DFT results

DFT (r2SCAN) run on Au3Nb13 (Pmmm) finished: average QTAIM charge of Nb = 0.42 e, average QTAIM charge of Au = -1.81 e
DFT (r2SCAN) run on AuPdTa3 (I4mm) finished: average QTAIM charge of Ta = 0.55 e, average QTAIM charge of Pd = -0.74 e, average QTAIM charge of Au = -0.93 e
r2SCAN+rVV10 run on PtSTe (P3m1) finished: average QTAIM charge of Pt = -0.06 e, average QTAIM charge of Te = 0.53 e, average QTAIM charge of S = -0.47 e
DFT (r2SCAN) run on Bi4Br2O5 (P21) finished: average QTAIM charge of Bi = 1.90 e, average QTAIM charge of O = -1.24 e, average QTAIM charge of Br = -0.71 e
DFT (r2SCAN) run on GaPtTi2 (P4/mmm) finished: average QTAIM charge of Ti = 1.26 e, average QTAIM charge of Pt = -1.79 e, average QTAIM charge of Ga = -0.72 e
DFT (r2SCAN) run on IrRuSnZr (I-4m2) finished: average QTAIM charge of Zr = 1.70 e, average QTAIM charge of Ru = -0.79 e, average QTAIM charge of Ir = -1.41 e, average QTAIM charge of Sn = 0.50 e
DFT (r2SCAN) run on AlHfZr2 (P4/mmm) finished: average QTAIM charge of Hf = 0.05 e, average QTAIM charge of Zr = 0.44 e, average QTAIM charge of Al = -0.94 e
DFT (r2SCAN) run on Ca3GaNi8 (R3m) finished: average QTAIM charge of Ca = 1.25 e, average QTAIM charge of Ni = -0.48 e, average QTAIM charge of Ga = 0.11 e